Computed values

| compound | space group | case | theory | magnetic moment of Cr (at the transition state) [μB] |
|---|---|---|---|---|
| hexagonal tantalum disilicide | P6222, No. 180 | chromium diffusing by the vacancy mechanism, on the Ta sublattice, in a pair with one Ta vacancy | RPBE on r2SCAN geometries | 0.76 |